First-principles data

When Sb₃AlNAs₃ (space group Cm) (+1.5% biaxial strain in the (001) plane) is calculated with DFT-PBEsol, the lattice constant a is 15.52 Å, the lattice constant b is 3.925 Å, the lattice constant c is 6.403 Å, the density is 5.375 g/cm³, the mean distance to the nearest neighbour is 2.357 Å and the shortest distance from Al to its first shell of neighbours is 1.856 Å.
When HgZn3O4 (space group P-4m2) is calculated with MACE-MPA-0 (machine-learned potential), the lowest optical phonon at the zone centre (negative if imaginary) is 28.60 cm⁻¹.
When indium copper chloride (In₃CuCl₄) (space group I4̄2m) is calculated with PET-OMat-S (machine-learned potential), the volume is 36.5 Å³/atom.
We ran PBEsol+SOC on Eu₂O₂Se (space group P3̄m1) and found that its computed band gap is 0.00 eV.